Calculated properties

Task: estimate the MGGAC result for Al4 In1 Sb5 (space group Imm2, no. 44).
Answer: m_h* (harmonic average over directions) 0.284 m₀ and optical transition energy (median) 4.387 eV

Task: estimate the rVV10 result for Ta2WMoO11 (space group R3m) (remark: doubtful).
Answer: m_h* (harmonic average over directions) 2.314 m₀

Task: estimate the DFT-r2SCAN result for Cu1 O1 Se1 Y1 (space group P4/nmm, no. 129).
Answer: m_h* (harmonic average over directions) 0.662 m₀

Q: What does DFT-PBEsol give for Al1 As1 Ga2 In1 P3 (space group Pm, no. 6)?
A: The m_h* (harmonic average over directions) is 0.218 m₀, the Voigt–Reuss–Hill shear modulus is 41.73 GPa, the E_VRH is 105.8 GPa, the mixing energy relative to InGa3P3As and InAl3P3As in the Pm structure is -0.582 meV atom⁻¹, the Poisson's ratio (Hill) is 0.268 and the theoretical Vickers hardness (H_v, empirical model) is 6.301 GPa.

Q: What does DFT (LDA) give for Cd1 Li2 Mg3 Sc2 Te8 (space group C2, no. 5) (remark: doubtful)?
A: The m_h* (harmonic average over directions) is 0.927 m₀.

Q: What does DFT-r2SCAN give for Na2 Nb2 S1 Se3 (space group P3m1, no. 156)?
A: The m_h* (harmonic average over directions) is 0.690 m₀.

Q: What does vdW-DF-cx give for As2 Cs1 In1 Mg1 (space group C2/m, no. 12)?
A: The m_h* (harmonic average over directions) is 0.889 m₀.

Q: What does r2SCAN+rVV10 give for Mo1 Re1 Se6 Ta1 (space group Cm, no. 8)?
A: The m_h* (harmonic average over directions) is 1.187 m₀.

Task: estimate the WC result for Be2 Cd1 Hg1 Te4 (space group I-4, no. 82).
Answer: m_h* (harmonic average over directions) 0.280 m₀

Task: estimate the mTASK result for B2 C8 Hg1 N8 (space group P-3m1, no. 164) (remark: doubtful).
Answer: m_h* (harmonic average over directions) 3.049 m₀

Task: estimate the DFT-r2SCAN result for Ge1 Mg8 O16 Si3 (space group Pm, no. 6).
Answer: m_h* (harmonic average over directions) 2.182 m₀ and mixing energy relative to Mg2SiO4 and Mg2GeO4 in the Pnma structure 2.691 meV atom⁻¹

Task: estimate the vdW-DF2 result for CuIrS2 (space group P21/m) (remark: doubtful).
Answer: m_h* (harmonic average over directions) 0.816 m₀